When Pb2HfTaO6 (P4/mmm) (+0.5% biaxial strain in the (001) plane) is calculated with PBEsol, the volume is 13.6 Å³/atom.